Simulation summary

DFT-LDA gives a 5-layer stack of MoS2 in AbA BcB CaC AcA BaB stacking (sites lettered from the bottom, anions in capitals) (remark: not checked against measurements) a mean electrostatic potential at the atomic positions in layer 2 referenced to that in layer 1 (bottom layer counted first) of -68.4 mV, a mean electrostatic potential at the atomic positions in layer 3 referenced to that in layer 2 (bottom layer counted first) of -83.4 mV, a mean electrostatic potential at the atomic positions in layer 4 referenced to that in layer 3 (bottom layer counted first) of 0.0 mV and a mean electrostatic potential at the atomic positions in layer 5 referenced to that in layer 4 (bottom layer counted first) of 68.8 mV.
rev-vdW-DF2 gives a 5-layer stack of WS2 in AbA CaC AbA BaB AcA stacking (sites lettered from the bottom, anions in capitals) (remark: not checked against measurements) a mean electrostatic potential at the atomic positions in layer 2 referenced to that in layer 1 (bottom layer counted first) of 68.5 mV, a mean electrostatic potential at the atomic positions in layer 3 referenced to that in layer 2 (bottom layer counted first) of -60.8 mV, a mean electrostatic potential at the atomic positions in layer 4 referenced to that in layer 3 (bottom layer counted first) of -0.7 mV and a mean electrostatic potential at the atomic positions in layer 5 referenced to that in layer 4 (bottom layer counted first) of -68.3 mV.
DFT-LDA gives a stack of α-In2Se3 (fourfold side down), α-In2Se3 (fourfold side down) and α-In2Se3 (fourfold side up) (bottom to top) in AbBcA CbBaC AcBbA stacking (sites lettered from the bottom, anions in capitals) (remark: not checked against measurements; rough, as the gap is nearly or fully closed) a mean electrostatic potential at the atomic positions in layer 2 referenced to that in layer 1 (bottom layer counted first) of -911.5 mV and a mean electrostatic potential at the atomic positions in layer 3 referenced to that in layer 2 (bottom layer counted first) of 92.9 mV.
optB86b-vdW predicts that a 5-layer stack of BN in Ab Ca Ab Bc Ca stacking (sites lettered from the bottom, anions in capitals) (remark: not checked against measurements) has a mean electrostatic potential at the atomic positions in layer 2 referenced to that in layer 1 (bottom layer counted first) of -112.5 mV, a mean electrostatic potential at the atomic positions in layer 3 referenced to that in layer 2 (bottom layer counted first) of 141.5 mV, a mean electrostatic potential at the atomic positions in layer 4 referenced to that in layer 3 (bottom layer counted first) of 145.0 mV and a mean electrostatic potential at the atomic positions in layer 5 referenced to that in layer 4 (bottom layer counted first) of 117.9 mV.
HSE06 on r²SCAN+rVV10 geometries gives a 5-layer stack of MoSe2 in AbA BcB CaC AbA BcB stacking (sites lettered from the bottom, anions in capitals) (remark: not checked against measurements) a mean electrostatic potential at the atomic positions in layer 2 referenced to that in layer 1 (bottom layer counted first) of -38.7 mV, a mean electrostatic potential at the atomic positions in layer 3 referenced to that in layer 2 (bottom layer counted first) of -47.9 mV, a mean electrostatic potential at the atomic positions in layer 4 referenced to that in layer 3 (bottom layer counted first) of -48.1 mV and a mean electrostatic potential at the atomic positions in layer 5 referenced to that in layer 4 (bottom layer counted first) of -54.5 mV.
HSE06 on r²SCAN+rVV10 geometries predicts that a 5-layer stack of WSe2 in AbA CaC AbA BaB AbA stacking (sites lettered from the bottom, anions in capitals) (remark: not checked against measurements) has a mean electrostatic potential at the atomic positions in layer 2 referenced to that in layer 1 (bottom layer counted first) of 51.0 mV, a mean electrostatic potential at the atomic positions in layer 3 referenced to that in layer 2 (bottom layer counted first) of -44.2 mV, a mean electrostatic potential at the atomic positions in layer 4 referenced to that in layer 3 (bottom layer counted first) of -0.8 mV and a mean electrostatic potential at the atomic positions in layer 5 referenced to that in layer 4 (bottom layer counted first) of -7.5 mV.
rev-vdW-DF2 with spin-orbit coupling predicts that a 3-layer stack of H-MoTe2 in AbA BaB AbA stacking (sites lettered from the bottom, anions in capitals) (remark: not checked against measurements) has a mean electrostatic potential at the atomic positions in layer 2 referenced to that in layer 1 (bottom layer counted first) of 8.3 mV and a mean electrostatic potential at the atomic positions in layer 3 referenced to that in layer 2 (bottom layer counted first) of -8.3 mV.
DFT-LDA gives a stack of α-In2Se3-type In2S3 (fourfold side up), α-In2Se3-type In2S3 (fourfold side up) and α-In2Se3-type In2S3 (fourfold side down) (bottom to top) in AcBbA BaCcB CaAbC stacking (sites lettered from the bottom, anions in capitals) (remark: not checked against measurements; rough, as the gap is nearly or fully closed) a mean electrostatic potential at the atomic positions in layer 2 referenced to that in layer 1 (bottom layer counted first) of 1243.0 mV and a mean electrostatic potential at the atomic positions in layer 3 referenced to that in layer 2 (bottom layer counted first) of -116.1 mV.
rev-vdW-DF2 gives a 6-layer stack of InSe in AbbA BccB CaaC AbbA BccB CaaC stacking (sites lettered from the bottom, anions in capitals) (remark: not checked against measurements) a mean electrostatic potential at the atomic positions in layer 2 referenced to that in layer 1 (bottom layer counted first) of 14.7 mV, a mean electrostatic potential at the atomic positions in layer 3 referenced to that in layer 2 (bottom layer counted first) of -0.9 mV, a mean electrostatic potential at the atomic positions in layer 4 referenced to that in layer 3 (bottom layer counted first) of -4.1 mV, a mean electrostatic potential at the atomic positions in layer 5 referenced to that in layer 4 (bottom layer counted first) of -8.7 mV and a mean electrostatic potential at the atomic positions in layer 6 referenced to that in layer 5 (bottom layer counted first) of -28.7 mV.